Cd2Mg2Se3Te (space group P3m1, #156) by HSE06@PBE -> theoretical energy gap 1.64 eV
MgN2Zr(11-20) slab (space group R-3m, #166), t_film = 9.7 Å by r2SCAN+rVV10 -> theoretical E_g (direct) 1.808 eV
MoReS3Se (space group Pmn21, #31), nanosheet, 2-layer slab by PBE+D3(BJ) -> nearest-neighbor distance averaged over all atoms 2.408 Å, thickness d from the bottommost to the topmost atom 9.602 Å, mean layer spacing 6.163 Å
BeO2Zn(110) slab (space group I-42d, #122), t_film = 9.1 Å by DFT (PBE) -> nearest-neighbor distance averaged over all atoms 1.701 Å, film thickness (nucleus to nucleus) 7.944 Å, shortest interatomic distance d_min 1.538 Å
Pb4S2SnTe3 (space group C2/m, #12) by SCAN -> theoretical width of the largest electronic gap close to E_F 0.390 eV, theoretical ε(lowest unoccupied) − ε(highest occupied) 0.390 eV
Si3Y5 (space group P63/mcm, #193) by DFT-LDA -> density of states N(E) averaged over approximately E_F ± 0.4 eV 0.679 states/eV per atom
rocksalt lead selenide(001) slab (space group Fm-3m, #225), t_film = 6.1 Å by DFT (PBEsol) -> electron affinity (EA) 3.26 eV [measured: PbSe (Fm-3m): electron affinity 4.2 eV]
Bi3S3SbTe3 (space group Pm, #6), nanosheet, layer count 1 by PBE+D3(BJ) -> theoretical E_g (direct) 1.036 eV
zinc-blende InAs (space group F-43m), P substituting for As, 1 in 16 by DFT (PBE) -> lattice parameter a 6.174 Å, average bond length at the dopant site (4 nearest neighbors) 2.605 Å, ΔV/V (per-atom volumes) -0.716 %
ordered Si0.875Ge0.125 (space group P-43m, #215) by DFT (PBEsol) -> ρ 2.746 g/cm^3, nearest-neighbor distance averaged over all atoms 2.361 Å, lattice parameter a 5.460 Å, mean Ge–neighbor distance (4 nearest neighbors) 2.388 Å, mean Si–neighbor distance (4 nearest neighbors) 2.361 Å
MgCdCl2Br2 (space group Cm), sheet, 2 layers by hybrid DFT (HSE06) -> theoretical energy gap 4.79 eV
2H-silver(0001) slab, t_film = 19.1 Å by DFT (PBE) -> nearest-neighbor distance averaged over all atoms 2.921 Å, film thickness (nucleus to nucleus) 16.67 Å, shortest interatomic distance d_min 2.919 Å
MoN2Ti(10-10) slab (space group P-3m1, #164), t_film = 4.9 Å by DFT (PBE) -> E_vac − E_F 4.22 eV
ordered MnSe0.5Te0.5 (space group R3m, #160) by DFT (PBEsol) (remark: not the ground state) -> net spin moment 2.40 Bohr magnetons per atom
In3Sn (space group I4/mmm, #139) by DFT (r2SCAN) -> highest zone-center phonon frequency of the computed cell 102.3 1/cm
zinc-blende GaSb (space group F-43m), (110) surface, 4.3 Å film by PET-OMat-S+D3(BJ) (machine-learned potential) -> surface energy 0.58 J m-2